Simulation summary

| Crystal | System | Theory | Remark | C_Q(¹⁷O) [MHz] |
|---|---|---|---|---|
| amorphous oxide with a metal composition of In:Ga:Zn = 1:1:2 | O atom (bonded to 1 In, 1 Ga and 2 Zn; 2.72 Å from the defect) at interstitial H (charge -1; as a hydroxyl; nearest metals In at 2.5 Å, In at 2.6 Å, Zn at 2.6 Å, Zn at 2.8 Å and In at 2.9 Å) | HSE06 on r2SCAN geometries | such values missed their lab check; a learned potential made the glass; metals trap two of the electrons, and in HSE06 such forms are almost never as stable as charge +1 | 2.36 |